Computed values

Formula	Space group	System	Functional	Shortest Si–S separation, defect charge +4 [Å]	Si dopant offset from the lattice site at q = +4 [Å]	Shortest Si–S separation, defect charge +2 [Å]	Si dopant offset from the lattice site at q = +2 [Å]
Zn4SeS3	P-43m	Si on S's site, an ordered alloy	r2SCAN meta-GGA	2.29	1.98	2.26	1.30